First-principles data

crystal, symmetry, case, theory, remark, result
orthorhombic RhNi6AgAl8, Cmmm, -, PET-OMat-S (machine-learned potential), -, VRH shear modulus G 66.61 GPa; Hill-averaged Young's modulus 174.4 GPa; Hill-averaged Poisson ratio 0.309; polycrystalline longitudinal elastic wave velocity v_l 6.167 km s⁻¹; transverse elastic wave velocity in the polycrystal 3.240 km s⁻¹; elastic-constant Debye temperature T_D 461.9 K
triclinic Zr2Ti2Fe2As3, P1, -, r²SCAN, -, atomic volume 15.4 Å³ per atom
trigonal Mg2BeCd3S6, P3m1, -, GGA-PBEsol, -, atomic volume 22.3 Å³ per atom
Ti3Cu2Ga3, P-62m, -, MACE-MPA-0 (machine-learned potential), without LO-TO splitting, highest Γ-point phonon frequency 252 cm^-1
Cr8Co, I4/mmm, -, MEAM (force field), -, bulk modulus B_0 188 GPa
tetragonal ZnAc2O4, I4/mmm, -, GGA-PBEsol, -, bulk modulus B_0 147 GPa
tetragonal TaRu2Ni3Al4, P4mm, -, GGA-PBEsol, -, atomic volume 12.9 Å³ per atom
monoclinic Cd2HgMg2S4Se, C2, C2 order with 61% unlike pairs, r²SCAN, -, total energy with respect to the Imm2-ordered phase 6.510 meV per atom